Computed values

rutile TiO2 with 1 Bi for Ti and 1 interstitial H in 16 formula units, lowest arrangement found, stress-free, space group P1, the ideal rutile cell's axes a ≤ b / DFT-PBEsol (remark: not checked against measurements; the rutile cell can't hold a distortion that may lower it; functionals disagree on how polar it is; undoped rutile TiO2 comes out much too soft; includes local shifts around the defects) / mean polar off-centring of titanium along the a axis: 0.033 Å / average polar displacement of Ti along b: 0.033 Å / mean polar off-centring of titanium along the c axis: 0.030 Å
bilayer of α-In2Se3-type In2Te3 (fourfold side up) on α-In2Se3-type In2Te3 (fourfold side down) midway between AbBcA BcAaB and AbBcA CaBbC stacking, registry given bottom first, anions in caps / rev-vdW-DF2 (remark: not checked against measurements; a layer's own planes slip at some shifts, so it may keep its form only by symmetry; a layer's own planes begin to slip between the stable stackings; sensitive to the choice of valence shells) / ΔE relative to AbBcA BcAaB stacking: 47.94 meV per unit cell
amorphous Al2O3 on amorphous SiO2, O atom (bonded to 1 Si at 1.68 Å and 2 Al at 1.89 to 1.97 Å; 2.3 Å from the defect's centre; 0.6 Å into the amorphous SiO2 from the interface) at an O vacancy with added H (charge -1; 1.4 Å into the amorphous Al2O3 from the interface) in a stack / r2SCAN ΔSCF on HSE06 geometries (remark: atoms' shifts narrowly missed their lab check; one small model of the interface; includes a wider rearrangement of the stack) / O 1s chemical shift relative to the same atom in the absence of the defect: 1.37 eV
TiSi2 (titanium disilicide) (#70), randomly distributed substitutional F on Si sites, concentration 18% on the silicon sublattice, 11.9 per 100 sites overall, frozen ions, orientationally averaged / LDA + Kubo-Greenwood on PBEsol geometries (remark: the lattice partly rebuilt itself on relaxing) / ρ0: 182 uOhm cm / ratio of residual resistivity ρ0 to defect content: 15 μΩ cm per % of sites
In-Zn-O in the amorphous phase (In:Zn at. ratio 1:3), O atom (bonded to 2 In and 2 Zn; 2.74 Å from the defect) at an O vacancy with one H 4.1 Å away (charge -1; as H on metal; the missing O was bonded to 1 In and 3 Zn; the metals nearest to the vacant site are In at 1.4 Å, Zn at 1.8 Å, Zn at 2.1 Å, Zn at 2.7 Å and Zn at 3.3 Å) / LAK on r2SCAN geometries (remark: such values missed their lab check; a learned potential made the glass; it may ionize in a larger cell; metals trap two of the electrons, and in HSE06 such forms are almost never as stable as charge +1; the sign means little, as η is near 1) / ¹⁷O quadrupolar coupling constant C_Q: -1.90 MHz
AlN(10-10) passivated with one OH group on every outermost Al and one H atom on every outermost N, band of the bend of OH bonded to Al (2 modes per cell) at the reacting site after the step O-H* + HfCl4 → O-HfCl3* + HCl, 0.9 nm² surface cell / rev-vdW-DF2 (remark: the product may have lower forms) / harmonic freq. (intensity-weighted avg.): 695 1/cm
TaP (I41md), free-standing 0.57 nm thick (001) film, 4 atomic layers, unlike faces with the top one Ta-terminated, with 9 H atoms/nm² adsorbed in an ordered layer on the top face, 300 K, current along the less conductive in-plane <100> axis / DFT (r2SCAN) (remark: not checked against measurements; the relaxation wasn't fully converged; magnetic here, unlike the bulk, perhaps spuriously; functionals differ widely on its moments) / ballistic-limit G/W: 2.43 G₀/nm / G_ballistic/A: 0.330 ×10¹⁵ S/m² / ballistic conductance per area normalized to the bulk value: 6.47 / conductivity ratio σ/σ_bulk assuming equal, constant relaxation times: 4.28 / G↑/(G↑ + G↓) in the ballistic limit (↑ = majority spin): 42 % / G_bal/G_bal,clean along the same crystal direction: 0.844
hexagonal gallium mononitride, (Mn_Ga + F_i) complex, charge 0, spin 3/2, about Cs symmetry, nucleus: Ga with 4 N at 1.94 to 1.98 Å, 3.22 Å from the atom with the most spin / DD-PBE0 on HSE06 geometries / e²qQ/h for ⁶⁹Ga: 8.70 MHz / N↑ − N↓ in the atom's Voronoi cell: 0.010 electrons